DFT results

formula & space group & method & remark & result \\
\hline
Y$_2$Ga$_2$GeSi & Amm2 & r2SCAN meta-GGA & - & elastic stiffness constant C$_{11}$ 173 GPa; elastic stiffness constant C$_{12}$ 39.2 GPa; elastic stiffness constant C$_{13}$ 44.3 GPa; elastic stiffness constant C$_{22}$ 152 GPa; elastic stiffness constant C$_{23}$ 58.0 GPa; elastic stiffness constant C$_{33}$ 138 GPa \\
InNb$_3$(PO$_4$)$_6$ & R3 & r2SCAN meta-GGA & - & elastic stiffness constant C$_{11}$ 126 GPa; elastic stiffness constant C$_{12}$ 24.1 GPa; elastic stiffness constant C$_{13}$ 42.8 GPa; elastic stiffness constant C$_{33}$ 66.4 GPa; elastic stiffness constant C$_{44}$ 48.6 GPa; elastic stiffness constant C$_{14}$ -11.5 GPa \\
Y$_5$Sc$_3$As$_8$ & R-3m & r2SCAN meta-GGA & - & elastic stiffness constant C$_{11}$ 158 GPa; elastic stiffness constant C$_{12}$ 42.3 GPa; elastic stiffness constant C$_{13}$ 53.5 GPa; elastic stiffness constant C$_{33}$ 146 GPa; elastic stiffness constant C$_{44}$ 69.1 GPa; elastic stiffness constant C$_{14}$ -16.2 GPa \\
SrAu$_2$Ga$_5$ & C2/m & r2SCAN meta-GGA & - & elastic stiffness constant C$_{44}$ 24.2 GPa; elastic stiffness constant C$_{55}$ 34.9 GPa; elastic stiffness constant C$_{66}$ 33.3 GPa; elastic stiffness constant C$_{15}$ 2.7 GPa; elastic stiffness constant C$_{25}$ -8.6 GPa; elastic stiffness constant C$_{35}$ -5.0 GPa \\
MgAgAl3 & P21/m & r2SCAN meta-GGA & - & elastic stiffness constant C$_{46}$ 6.4 GPa \\
SrAg$_7$Al$_5$ & Imm2 & r2SCAN meta-GGA & - & elastic stiffness constant C$_{11}$ 149 GPa; elastic stiffness constant C$_{12}$ 57.6 GPa; elastic stiffness constant C$_{13}$ 50.8 GPa; elastic stiffness constant C$_{22}$ 153 GPa; elastic stiffness constant C$_{23}$ 51.7 GPa; elastic stiffness constant C$_{33}$ 166 GPa \\
AgAuGa$_4$ & P4/mmm & r2SCAN meta-GGA & - & elastic stiffness constant C$_{11}$ 102 GPa; elastic stiffness constant C$_{12}$ 56.2 GPa; elastic stiffness constant C$_{13}$ 71.7 GPa; elastic stiffness constant C$_{33}$ 82.8 GPa; elastic stiffness constant C$_{44}$ 21.7 GPa; elastic stiffness constant C$_{66}$ 6.4 GPa \\
SrCaRhCu & Amm2 & r2SCAN meta-GGA & - & elastic stiffness constant C$_{44}$ 27.4 GPa; elastic stiffness constant C$_{55}$ 23.3 GPa; elastic stiffness constant C$_{66}$ 21.9 GPa \\
MgCoSnO$_4$ & Imma & r2SCAN+U & - & elastic stiffness constant C$_{11}$ 230 GPa; elastic stiffness constant C$_{12}$ 80.4 GPa; elastic stiffness constant C$_{13}$ 121 GPa; elastic stiffness constant C$_{22}$ 299 GPa; elastic stiffness constant C$_{23}$ 123 GPa; elastic stiffness constant C$_{33}$ 208 GPa \\
ZrTiMn & Imma & r2SCAN meta-GGA & - & elastic stiffness constant C$_{44}$ 50.9 GPa; elastic stiffness constant C$_{55}$ 45.9 GPa; elastic stiffness constant C$_{66}$ 42.0 GPa \\
C$_{14}$H$_{18}$MgO$_6$ & P2$_1$/c & r2SCAN+rVV10 & - & elastic stiffness constant C$_{11}$ 27.1 GPa; elastic stiffness constant C$_{12}$ 9.9 GPa; elastic stiffness constant C$_{13}$ 4.3 GPa; elastic stiffness constant C$_{22}$ 55.6 GPa; elastic stiffness constant C$_{23}$ 10.2 GPa; elastic stiffness constant C$_{33}$ 13.9 GPa \\
BaAgBiTe$_3$ & P2$_1$/m & r2SCAN+rVV10 & - & elastic stiffness constant C$_{11}$ 39.4 GPa; elastic stiffness constant C$_{12}$ 27.5 GPa; elastic stiffness constant C$_{13}$ 24.3 GPa; elastic stiffness constant C$_{22}$ 72.3 GPa; elastic stiffness constant C$_{23}$ 20.1 GPa; elastic stiffness constant C$_{33}$ 65.6 GPa \\
DyMo$_6$S$_8$ & R-3 & r2SCAN meta-GGA & - & elastic stiffness constant C$_{11}$ 134 GPa; elastic stiffness constant C$_{12}$ 54.9 GPa; elastic stiffness constant C$_{13}$ 71.2 GPa; elastic stiffness constant C$_{33}$ 253 GPa; elastic stiffness constant C$_{44}$ 57.9 GPa; elastic stiffness constant C$_{14}$ 17.9 GPa \\
Gd$_5$V$_2$O$_{12}$ & C2 & r2SCAN+U & - & elastic stiffness constant C$_{46}$ 8.0 GPa \\
Cu2TiTe3 & C2/m & r2SCAN meta-GGA & - & elastic stiffness constant C$_{44}$ 29.4 GPa; elastic stiffness constant C$_{55}$ 23.7 GPa; elastic stiffness constant C$_{66}$ 23.9 GPa; elastic stiffness constant C$_{15}$ 13.0 GPa; elastic stiffness constant C$_{25}$ 5.9 GPa; elastic stiffness constant C$_{35}$ 6.5 GPa \\
CaRhPdIn & F-43m & r2SCAN meta-GGA & elastically unstable & elastic stiffness constant C$_{11}$ 91.2 GPa; elastic stiffness constant C$_{12}$ 115 GPa; elastic stiffness constant C$_{44}$ 47.2 GPa \\
Mg2Pt3O8 & C2/m & r2SCAN meta-GGA & - & elastic stiffness constant C$_{44}$ 73.8 GPa; elastic stiffness constant C$_{55}$ 56.6 GPa; elastic stiffness constant C$_{66}$ 26.9 GPa; elastic stiffness constant C$_{15}$ 23.2 GPa; elastic stiffness constant C$_{25}$ -11.6 GPa; elastic stiffness constant C$_{35}$ 0.2 GPa \\
La$_2$Cu$_4$Zn$_5$ & Fmmm & r2SCAN meta-GGA & - & elastic stiffness constant C$_{44}$ 44.9 GPa; elastic stiffness constant C$_{55}$ 48.7 GPa; elastic stiffness constant C$_{66}$ 36.3 GPa \\
Ni2AuZn & P4/mmm & r2SCAN meta-GGA & - & elastic stiffness constant C$_{11}$ 235 GPa; elastic stiffness constant C$_{12}$ 142 GPa; elastic stiffness constant C$_{13}$ 156 GPa; elastic stiffness constant C$_{33}$ 225 GPa; elastic stiffness constant C$_{44}$ 104 GPa; elastic stiffness constant C$_{66}$ 77.7 GPa \\
PtCu$_2$ & I4$_1$/amd & r2SCAN meta-GGA & - & elastic stiffness constant C$_{11}$ 236 GPa; elastic stiffness constant C$_{12}$ 187 GPa; elastic stiffness constant C$_{13}$ 172 GPa; elastic stiffness constant C$_{33}$ 248 GPa; elastic stiffness constant C$_{44}$ 96.7 GPa; elastic stiffness constant C$_{66}$ 96.7 GPa \\
SrAu2P4 & Fddd & r2SCAN meta-GGA & - & elastic stiffness constant C$_{44}$ 4.8 GPa; elastic stiffness constant C$_{55}$ 10.6 GPa; elastic stiffness constant C$_{66}$ 50.0 GPa \\
Ba$_3$Ga$_3$Si & Imm2 & r2SCAN meta-GGA & - & elastic stiffness constant C$_{44}$ 20.1 GPa; elastic stiffness constant C$_{55}$ 14.5 GPa; elastic stiffness constant C$_{66}$ 26.9 GPa \\
Sc$_2$GaGe & Amm2 & r2SCAN meta-GGA & - & elastic stiffness constant C$_{44}$ 54.0 GPa; elastic stiffness constant C$_{55}$ 47.9 GPa; elastic stiffness constant C$_{66}$ 95.9 GPa \\
Zn$_2$GaV$_3$O$_8$ & R-3 & r2SCAN+U & - & elastic stiffness constant C$_{11}$ 299 GPa; elastic stiffness constant C$_{12}$ 136 GPa; elastic stiffness constant C$_{13}$ 129 GPa; elastic stiffness constant C$_{33}$ 331 GPa; elastic stiffness constant C$_{44}$ 70.3 GPa; elastic stiffness constant C$_{14}$ 16.9 GPa \\